First-principles data

When a sheet of MnSnS4 is calculated with r2SCAN, the valence band maximum below the vacuum level is 6.6 eV.